Simulation summary

compound, symmetry, system, functional, remark, result
monoclinic hafnia, #14, "substitutional N on the O site, CN = 3 O site, charge +4, 1 unpaired electron, N relaxed away from the lattice site (vacancy plus neighbouring interstitial-like), free-carrier scattering neglected, 1e20 defects per cm³, direction average", PBEsol (partly with r2SCAN force constants) + T-matrix and Boltzmann transport, the same calculation in r2SCAN missed its lab check on dopants that give free carriers; the defect's scattering is probably a little low; leaves out scattering by the defect's spin or reorientation; the host's anharmonic force constants fit less well than usual, κph at room temperature for a 20 nm phonon-boundary scattering length 4.19 W/m·K; κph at room temperature for a 100 nm phonon-boundary scattering length 6.11 W/m·K; κph at room temperature for a 1000 nm phonon-boundary scattering length 8.39 W/m·K
c-boron nitride, -, "substitutional Zr on the B site, charge 0, 1 unpaired e⁻, defect conc. 1E20/cm³", PBEsol (partly with r2SCAN force constants) + T-matrix and Boltzmann transport, "the same calculation in r2SCAN missed its lab check; leaves out scattering by the defect's spin or reorientation; from a small supercell, whose images affect the defect strongly; the force constants are rough; sensitive to a small gap between the defect's levels", κph at room temperature for a 20 nm phonon-boundary scattering length 54.4 W/m·K; κph at room temperature for a 100 nm phonon-boundary scattering length 124 W/m·K; κph at room temperature for a 1000 nm phonon-boundary scattering length 192 W/m·K
gallium(III) arsenide, -, "C in an interstitial position, charge-neutral, N↑ − N↓ = 2", HSE06 (partly with r2SCAN force constants) + T-matrix and Boltzmann transport, "the same calculation in r2SCAN missed its lab check; leaves out scattering by the defect's spin or reorientation; from a small supercell, whose images affect the defect strongly; rough, as an atom is too loosely held to be harmonic", "κL at room temperature with 1 × 10¹⁷ defects/cm³ 46.1 W/m·K; phononic thermal conductivity at room temperature with 1 × 10¹⁸ defects per cubic centimeter 45.7 W/m·K; phonon contribution to the thermal conductivity at room temperature with 1 × 10¹⁹ defects per cm³ 42.1 W/m·K; lattice heat conductivity for 1 × 10²⁰ defects per cubic centimetre at room temperature 27.5 W/m·K; κph (T = 300 K, n_def = 1 × 10²¹ cm⁻³) 10.8 W/m·K"
monoclinic gallium(III) oxide, -, "substitutional W on the Ga site, octahedral Ga site, charge state +2, 1 unpaired electron, no phonon–free-carrier scattering, 1×10²⁰ cm⁻³, direction-averaged", HSE06 (partly with r2SCAN force constants) + T-matrix and Boltzmann transport, the same calculation in r2SCAN missed its lab check on dopants that give free carriers; leaves out scattering by the defect's spin or reorientation, lattice thermal conductivity κL at room temperature in the mass-only approximation for defect scattering 13.9 W/m·K